At the HSE level, the (001) surface of Ba2TaN3 in C2/c (13.2 Å film) shows a surface energy per unit area of 0.7 J/m².
According to GGA-PBEsol, the (100) surface of LuVO3 in Pnma (5.5 Å film) has a surface energy per unit area of 1.5 J/m².